At the PBE level, ScTa (P4/mmm) shows a softest optical mode frequency at q = 0 (negative if unstable) of 37.68 cm⁻¹.